According to harmonic transition-state theory on optB88-vdW//rev-vdW-DF2, the reaction Ru(cymene)(tmm)* → Ru(cyclo[C(C(CH3)2)CHCHC(CH3)CHCH])(tmm)* + H* on Ru(0001) precovered with 1.9 tmm per nm² (1.59 nm² cell, cymene: p-cymene, tmm: trimethylenemethane) (remark: the same calculation in rev-vdW-DF2 missed its lab check on clean surfaces' barriers; the barrier may be too high, as the path starts above the reactants' lowest state; may be too fast, as any rise to the separated fragments isn't counted) has a log10(k$_{f}$/s⁻¹) at 200 °C of -1.0, a log10(k$_{f}$/s⁻¹) at 300 °C of 1.2 and a log10(k$_{f}$/s⁻¹) at 400 °C of 2.9.